First-principles data

According to DFT-LDA, Te substituting for I (site 2 of 4) in MoI3 (Pmmn) (1 in 24) (remark: doubtful: it includes the strain energy of another functional's geometry) has a substitution energy E_sub of -2.0 eV.

At the r²SCAN+rVV10 level, a hafnium-on-niobium substitution in cubic NbCo4Ni (F-43m) (1 in 4) shows a substitution energy E_sub of -0.7 eV.

At the rVV10 level, a lead-on-tin substitution in trigonal TiSnTaSe6 (P3m1) (1 in 4) shows a substitution energy E_sub of 1.1 eV.

According to HSE, a germanium-on-nitrogen substitution (5-fold site) in tetragonal Rb2N3I (P4/mbm) (1 in 12) has a substitution energy E_sub of 2.5 eV.

At the MACE-MPA-0 (machine-learned potential) level, Si substituting for C in Ti3AuC (Cmcm) (1 in 6) shows a substitution energy E_sub of 2.3 eV.

At the SevenNet-l3i5 (machine-learned potential) level, a phosphorus-on-sulfur substitution in tetragonal MgAg2GeS4 (I-4) (1 in 16) shows a substitution energy E_sub of 1.4 eV.

At the SG4 level, As substituting for Sn in IrSnSe (P21/c) (1 in 12) (remark: doubtful: it includes the strain energy of another functional's geometry) shows a substitution energy E_sub of 0.8 eV.

At the PET-MAD-S 1.6+D3(BJ) (machine-learned potential) level, a sulfur-on-selenium substitution (site 1 of 4) in rhombohedral Zn3In2Se6 (R3) (1 in 18) shows a substitution energy E_sub of -0.3 eV.

At the r²SCAN+rVV10+SOC level, Cd substituting for In in In2GaAs2Sb (I-4m2) (1 in 10) (remark: doubtful: it includes the strain energy of another functional's geometry) shows a substitution energy E_sub of 0.6 eV.

At the PET-OMat-S (machine-learned potential) level, a tantalum-on-strontium substitution in trigonal SrLaCu2As2 (P-3m1) (1 in 4) shows a substitution energy E_sub of 4.1 eV.

According to GGA-PBEsol, a ruthenium-on-strontium substitution (4-fold site) in orthorhombic strontium hafnate (SrHfO3) (Cmcm) (1 in 8) has a substitution energy E_sub of 8.7 eV.

According to BLYP, an aluminum-on-tungsten substitution in hexagonal tungsten disilicide (1 in 9) (remark: doubtful: it includes the strain energy of another functional's geometry) has a substitution energy E_sub of 2.5 eV.

At the r²SCAN level, a chlorine-on-sulfur substitution (next to 2 Cd and 2 Mg) in tetragonal ordered Mg0.25Cd0.75S (P-4m2) (1 in 16) shows a substitution energy E_sub of 0.8 eV.

At the r²SCAN+rVV10 level, a germanium-on-gallium substitution in orthorhombic ordered Sc0.25Ga0.5Al0.25N (Cmmm) (1 in 8) shows a substitution energy E_sub of 1.7 eV.

According to HSE, a carbon-on-nitrogen substitution in filled beta-Mn-type Mo3Pd2N (1 in 4) has a substitution energy E_sub of 0.9 eV.

At the r²SCAN+D3(BJ) level, a selenium-on-oxygen substitution (2-fold site) in monoclinic CuSO3 (C2/m) (1 in 18) shows a substitution energy E_sub of 2.6 eV.

According to r²SCAN, a zirconium-on-antimony substitution (site 2 of 2) in hexagonal GST-147 (P-3m1) (1 in 16) (remark: doubtful: it includes the strain energy of another functional's geometry) has a substitution energy E_sub of -1.9 eV.

According to HSE, a cadmium-on-niobium substitution (3-fold site) in trigonal Ba5Nb4O15 (P-3m1) (1 in 4) has a substitution energy E_sub of 12.0 eV.

According to r²SCAN+D3(BJ)-ATM+SOC, Zn substituting for Cu in YCu3Se3 (R-3) (1 in 12) (remark: doubtful: it includes the strain energy of another functional's geometry) has a substitution energy E_sub of 1.0 eV.

At the AM05 level, a copper-on-silicon substitution in orthorhombic HfPtSi (Pnma) (1 in 8) (remark: doubtful: it includes the strain energy of another functional's geometry) shows a substitution energy E_sub of 2.0 eV.

At the MACE-MPA-0 (machine-learned potential) level, Cu substituting for Au in Hf3Au2Al (Fd-3m) (1 in 8) shows a substitution energy E_sub of 0.6 eV.

According to r²SCAN+D3(BJ)+SOC, an aluminum-on-cadmium substitution (site 3 of 3) in trigonal ordered Cd0.5Hg0.5Te (P3m1) (1 in 9) (remark: doubtful: it includes the strain energy of another functional's geometry) has a substitution energy E_sub of 0.6 eV.

According to PET-OMat-S (machine-learned potential), a gallium-on-zinc substitution in hexagonal NbIrZn (P-62m) (1 in 9) has a substitution energy E_sub of -0.5 eV.

At the r²SCAN level, a tantalum-on-scandium substitution in trigonal YScCu2Ga2 (P-3m1) (1 in 6) shows a substitution energy E_sub of 1.5 eV.

At the SCAN level, a magnesium-on-calcium substitution in rhombohedral Ca2Rh3Pt (R-3m) (1 in 8) (remark: doubtful: it includes the strain energy of another functional's geometry) shows a substitution energy E_sub of 0.7 eV.

At the HSE level, Sb substituting for Zn in orthorhombic ZnSiN2 (Pna21) (1 in 8) shows a substitution energy E_sub of 5.8 eV.

At the DFT-LDA level, a nitrogen-on-sulfur substitution (site 4 of 4) in hexagonal TaWV2S8 (P-6m2) (1 in 24) (remark: doubtful: it includes the strain energy of another functional's geometry) shows a substitution energy E_sub of 1.2 eV.

According to r²SCAN, a cobalt-on-platinum substitution (4-fold site) in orthorhombic Ca2TiPt3Si4 (C222) (1 in 9) has a substitution energy E_sub of 2.2 eV.

According to GGA-PBEsol, Bi substituting for Ge (next to 2 Ge and 2 Sn) in SnGe (Cm) (1 in 18) has a substitution energy E_sub of 0.5 eV.

According to r²SCAN, a bismuth-on-tin substitution (6-fold site) in hexagonal GdV6Sn6 (P6/mmm) (1 in 18) has a substitution energy E_sub of 0.7 eV.

At the GGA-PBEsol level, a gallium-on-silicon substitution in orthorhombic PtSi2 (Pnnm) (1 in 16) shows a substitution energy E_sub of 0.3 eV.

At the GGA-PBEsol level, a zinc-on-gallium substitution (5-fold site) in orthorhombic La2Cu4Ga3Sn (C222) (1 in 9) shows a substitution energy E_sub of 0.7 eV.